First-principles data

GeS2 glass, reaction S-S + HCl → S-Cl + H-S of one molecule with one S-S bond, typical single bond, r = 2.06 Å, attacked S (1 S, 1 Ge), leaving S (1 S, 1 Ge, 95° to the bond) / r2SCAN+rVV10 (remark: a learned potential made the glass; other bonds change too; the highest of 2 saddles) / ΔE_ZPE at the TS (vs. free gas + empty glass): 0.00 eV